formula	space group	case	theory	remark	formation energy [eV]
CaZn4Si3	P4/mmm, #123	Ca(i)^×, 32-atom supercell, referenced to the pure elements	DFT-HSE06	doubtful: it includes the strain energy of another functional's geometry	1.3
La2ZnSi	P21/m, #11	C(i)^×, 32-atom supercell, referenced to the pure elements	BEEF-vdW	doubtful: it includes the strain energy of another functional's geometry	0.5